{"formula": "C dangling bond (backed by three C, a C on a Si site of the top layer) with Al in place of the C near the interface of SiO2 on the polar faces of 4H-SiC (model 4)", "case": "in the 4H-SiC, 1.1 Å away from interface 1 with SiO₂, Si face (0001)", "xc": "HSE06", "remark": "one site in one model", "total spin magnetization in charge state 0 [μ_B]": 0.00, "d(Al–C), shortest bond of the Al atom, q = 0 [Å]": 1.913, "IAO charge on the aluminum atom (q = 0) [e]": 0.98}